Q: What does HSE06 on r²SCAN geometries give for an In atom (bonded to 5 O at 2.04 to 2.38 Å) in amorphous InGaZnO4 of low density (4.75 g/cm³) (defect-free, quenched sample 2) (remark: such values missed their lab check, which had only other elements; a learned potential made the glass)?
A: The C_Q(¹¹⁵In) is -199 MHz.